Calculated properties

With rev-vdW-DF2//r2SCAN+rVV10, we obtain for the reaction Cu(Me2amd)* + Cl* + H(Me2amd)(g) → Cu(Me2amd)2* + HCl(g) (Me2amd = N,N'-dimethylacetamidinate) at a top Cu atom (originally bonded to 4 Cl) on CuCl2(001) (1.67 nm² cell) (remark: not checked against measurements; a ligand is more a radical than an anion; a lower magnetic state may exist; a state is an ion pair, not a neutral adsorbed molecule; a state may be metastable; an electron also moves, which the equation doesn't show; its electronic state is in doubt) a ligand-uptake reaction energy of -0.19 eV.
With RPBE//r2SCAN+rVV10, we obtain for the reaction Al* + F* + H2O(g) → Al(OH)* + HF(g) at a top Al atom (originally bonded to 5 F) on α-AlF3(01-12) at its fivefold site (1.92 nm² cell) (remark: not checked against measurements) a ligand-uptake reaction energy of 0.17 eV.